Simulation summary

At the HSE12s level, SnZrHf (Pnma) shows a density of states within about 0.4 eV of the Fermi level of 0.656 states/eV per atom.
At the WC level, ScCaSe<sub>2</sub> (P4/nmm) shows a density of states within about 0.4 eV of the Fermi level of 0.408 states/eV per atom.
According to r2SCAN+rVV10+SOC, ZrNi<sub>2</sub>Ge<sub>2</sub> (I4/mmm) has a density of states within about 0.4 eV of the Fermi level of 0.629 states/eV per atom.
At the DFT-HSE06 level, RhZrAs (P31m) (remark: doubtful: the average over energy may be far from the value at the Fermi level itself, and can even change the other way) shows a density of states within about 0.4 eV of the Fermi level of 0.371 states/eV per atom.
According to r2SCAN+rVV10, FeTi<sub>5</sub>N<sub>6</sub> (C2/m) (remark: not the ground state) has a density of states within about 0.4 eV of the Fermi level of 0.385 states/eV per atom, a spin polarisation near the Fermi level of -13.06 % and a largest spin moment on one atom of 3.394 μB.
According to mBEEF, InRh<sub>2</sub>U<sub>2</sub> (P4/mbm) has a density of states within about 0.4 eV of the Fermi level of 2.024 states/eV per atom, a spin polarisation near the Fermi level of 63.98 % and a largest spin moment on one atom of 1.954 μB.
According to r2SCAN+D3(BJ), WSnS2Te2 (P1) has a density of states within about 0.4 eV of the Fermi level of 0.289 states/eV per atom.
According to DFT-HSE06, a substitutional Co impurity at the Fe site (site 1 of 2) in dhcp iron(I) hydride (P6<sub>3</sub>/mmc) (25% Co) has a density of states within about 0.4 eV of the Fermi level of 0.170 states/eV per atom, a spin polarisation near the Fermi level of -54.74 %, a net spin moment of the cell of 10.58 μB and a largest spin moment on one atom of 2.936 μB.
According to DFT-r2SCAN, Sc<sub>5</sub>N<sub>4</sub> (R-3m) has a density of states within about 0.4 eV of the Fermi level of 0.343 states/eV per atom.
According to rVV10, PdUSb<sub>2</sub> (P4/nmm) has a density of states within about 0.4 eV of the Fermi level of 1.521 states/eV per atom and a largest spin moment on one atom of 1.839 μB.
According to DFT-r2SCAN, Ta<sub>2</sub>HfN (P4/nmm) has a density of states within about 0.4 eV of the Fermi level of 0.635 states/eV per atom.
At the rev-vdW-DF2 level, MoPt6Pd (P4/mmm) shows a density of states within about 0.4 eV of the Fermi level of 0.987 states/eV per atom.
At the optPBE-vdW level, AuCuPd<sub>7</sub> (Cm) shows a density of states within about 0.4 eV of the Fermi level of 1.454 states/eV per atom and an energy of mixing from Pd7Cu2 and Pd7Au2 in the C2/m structure of -1.189 meV/atom.
According to DFT-r2SCAN, Ti2Sn (P63/mmc) has a density of states within about 0.4 eV of the Fermi level of 0.782 states/eV per atom.
At the DFT-r2SCAN level, RuCaBa<sub>2</sub>O<sub>6</sub> (Fm-3m) (remark: not the ground state) shows a density of states within about 0.4 eV of the Fermi level of 0.338 states/eV per atom, a spin polarisation near the Fermi level of 97.25 %, a shear modulus (Hill average) of 60.72 GPa, a Young's modulus (Hill average) of 156.3 GPa, an elastic constant C11 of 224.1 GPa and an elastic constant C12 of 71.89 GPa.
According to DFT-PBEsol, a neutral Al-site vacancy in AlBaGe (P-6m2) (24-atom cell) has a density of states within about 0.4 eV of the Fermi level of 0.554 states/eV per atom.